ZnTiCo₆C₂ [P4/mmm, tetragonal] was studied in MACE-MPA-0 (machine-learned potential), where its Hill shear modulus equals 91.14 GPa, its Hill-averaged Young's modulus equals 239.2 GPa, its single-crystal elastic constant C11 equals 400.5 GPa, its single-crystal elastic constant C12 equals 122.3 GPa, its single-crystal elastic constant C13 equals 121.8 GPa and its single-crystal elastic constant C33 equals 380.1 GPa.